First-principles data

| Formula | Space group | Functional | Result |
|---|---|---|---|
| orthorhombic Al2Ba3F12 | Pnnm | r2SCAN shifted to the HSE06 gap | refractive index at 589 nm (along a) 1.51; refractive index at 589 nm (along b) 1.50; refractive index at 589 nm (along c) 1.50 |
| trigonal Re2CaSr3N6 | P-3m1 | r2SCAN shifted to the HSE06 gap | onset of direct absorption at 1 per μm 3.20 eV; calculated onset above band gap 0.38 eV; onset of direct absorption at 10 per μm 3.94 eV; direct absorption at 589 nm 0.00 per μm; efficiency of an ideal solar cell 0.5 μm thick by direct absorption 3.9 % |
| triclinic C11H5AuCl2F5N | P-1 | r2SCAN+rVV10 shifted to the HSE06 gap | refractive index at 589 nm (at 50° from a) 1.64; refractive index at 589 nm (nearly perpendicular to the ab plane) 1.92; refractive index at 589 nm (at 23° from b) 1.96 |
| hexagonal Pt6SrB2 | P6/mmm | r²SCAN | colour CIELAB (L*) 76; colour CIELAB (a*) 0.00; colour CIELAB (b*) -2; colour CIELAB (C*) 2 |
| orthorhombic PdHfSb | Pnma | r²SCAN | elastic constant (C11) 174 GPa; elastic constant (C12) 128 GPa; elastic constant (C13) 104 GPa; elastic constant (C22) 176 GPa; elastic constant (C23) 126 GPa; elastic constant (C33) 212 GPa |
| monoclinic In2MnBr6Cl2 | C2/m | r2SCAN+U+rVV10 | hole mass (along b) 9.9 m_e; hole mass (at 28° from c) 16 m_e |
| Rb3Li2UBr9 | P-3m1 | r2SCAN+U | band centre from the valence band top (filled shells, Br 4p) -1.70 eV |
| tetragonal Zr6CON | P42nm | r²SCAN | mean interband ε2 from 800 to 2500 nm 26 |
| hexagonal GaNbCo2 | P63/mmc | r²SCAN | formation energy -0.22 eV/atom |
| tetragonal PtMn2MoN | P4/mmm | r²SCAN | interband ε2 (0.5 eV) 80; interband ε2 (0.75 eV) 47; interband ε2 (1 eV) 28; interband ε2 (1.25 eV) 23; interband ε2 (1.5 eV) 22; interband ε2 (2 eV) 16 |
| Sc3PtCu2 | P-3m1 | r²SCAN | colour CIELAB (L*) 69; colour CIELAB (a*) 8; colour CIELAB (b*) 18; colour CIELAB (C*) 20 |
| orthorhombic CuLaSrTe3 | Cmcm | r2SCAN+rVV10 | volume 31.6 Å³/atom |